Simulation summary

| crystal | space group | system | theory | N(E) within ~0.4 eV of EF [states/eV per atom] |
|---|---|---|---|---|
| ZrTa3C4 | Pmmm | Ti substituting for Zr, 1 in 4 | hybrid DFT (HSE06) | 0.283 |
| AgCu8In3 | P3m1 | - | DFT (r2SCAN) | 0.297 |
| Nb5V | C2/m | point defect Ta_Nb (site 3 of 3), sublattice concentration 1/20 | DFT (PBEsol) | 1.433 |
| Sr2Cu4Ga3Sn | P-4m2 | Pd substituting for Cu (site 3 of 3), 25% Pd | DFT (PBEsol) | 0.472 |